{"compound": "Si vacancy with added H near the interface of HfO2/SiO2 on Si0.75Ge0.25(001) strained to Si", "system": "interface 1 (upper (001) face of Si0.75Ge0.25 under SiO2), 3.1 Å into Si0.75Ge0.25", "method": "HSE06", "remark": "one site in one model; shallow levels aren't counted; a charge that is stable in HSE06 wasn't tried in r2SCAN", "defect charge q stable over the whole Si0.75Ge0.25 bandgap [e]": -4}